First-principles data

am-InGaZnO<sub>4</sub>, O atom (bonded to 1 In, 1 Ga and 2 Zn at 1.97 to 2.16 Å), pristine, quenched model 2
functional: r²SCAN with semicore states
remark: such values missed their lab check; a learned potential made the glass
C_Q(¹⁷O): 2.57 MHz